[HISS] P on Si's site near the interface of SiO2 on Si(001) (model 3), 0.3 Å into the Si from interface 1 (remark: one site in one model; shallow levels aren't counted): equilibrium trap charge state with EF at Ev of Si = 1 e, q(EF = EC), Si = 0.00 e
[HISS] an O vacancy with added 2 H near the interface of Hf0.5Zr0.5O2/SiO2 on Si(001), 0.1 Å into the amorphous Hf0.5Zr0.5O2 from interface 2, the first interface of SiO2 with Hf0.5Zr0.5O2 (remark: one site in one model; shallow levels aren't counted; includes a wider rearrangement of the stack): equilibrium trap charge state with EF at Ev of Si = 2 e, q(EF = EC), Si = 0.00 e
[r²SCAN] N at an O vacancy near the interface of a HfO2/SiO2 stack on Si(001), 0.1 Å into the amorphous SiO2 from interface 1, the upper (001) face of Si against SiO2 (remark: one site in one model; shallow levels aren't counted): equilibrium trap charge state with EF at Ev of Si = 0.00 e, q(EF = EC), Si = -1 e
[HSE06] N_Si in the vicinity of the HfO2/Si(001) interface, 8.2 Å into the Si from interface 2, the lower (001) face of Si against HfO2 (remark: one site in one model; shallow levels aren't counted): equilibrium trap charge state with EF at Ev of Si = 1 e, q(EF = EC), Si = -1 e
[HISS] an N vacancy near the interface of Si2N2O on Si(001), 0.2 Å into the Si from interface 1 (remark: one site in one model; shallow levels aren't counted; the defect moves or rebonds away from this site): equilibrium trap charge state with EF at Ev of Si = 1 e, q(EF = EC), Si = -1 e
[HSE06] interstitial H near the interface of ZrO2/SiO2 on Si(001), 1.0 Å into the amorphous ZrO2 from interface 3, the second interface of SiO2 with ZrO2, bonded to 1 O at charge +1, bonded to 2 Zr at charge -1 (remark: one site in one model; shallow levels aren't counted; its depth differs with its charge): equilibrium trap charge state with EF at Ev of Si = 1 e, q(EF = EC), Si = -1 e
[HSE06] Si4O5N2/Si(001), Si dangling bond (backed by three Si, a centre of the Pb family) with added O near the interface, 0.9 Å into the Si from interface 1 (remark: one site in one model; shallow levels aren't counted; a lower structure may be missing; the passivant also bonds to other atoms; its rebonding leaves an atom further out short of a bond): equilibrium trap charge state with EF at Ev of Si = 1 e, q(EF = EC), Si = -1 e
[HISS] H interstitial close to the Si(001)/Al2O3 interface, 0.1 Å into the Si from interface 1, the upper (001) face of Si against Al2O3, bonded to 1 O at charge +1, bonded to 1 Si at charge -1 (remark: one site in one model; shallow levels aren't counted): equilibrium trap charge state with EF at Ev of Si = 1 e, q(EF = EC), Si = -1 e
[r²SCAN] an N vacancy with added H near the interface of Si3N4 on Si(001), 0.3 Å into the amorphous Si3N4 from interface 1 (remark: one site in one model; shallow levels aren't counted; the passivant doesn't stay bonded at the defect; the defect moves or rebonds away from this site; includes a wider rearrangement of the stack; its depth differs with its charge): equilibrium trap charge state with EF at Ev of Si = 2 e, q(EF = EC), Si = 0.00 e